Simulation summary

ordered MgFe5As1.5P0.5 (C2) | MACE-MPA-0 (machine-learned potential) (remark: doubtful: it relaxed to a cell whose proportions differ from the given one's by over 8%) | modulus of rigidity (Hill average): 39.71 GPa | Young's modulus (Voigt–Reuss–Hill average): 105.2 GPa | ν_H: 0.325 | longitudinal acoustic velocity (polycrystalline average): 4.761 km s⁻¹ | shear sound speed (polycrystalline): 2.424 km s⁻¹ | Debye characteristic temperature from elastic data: 341.8 K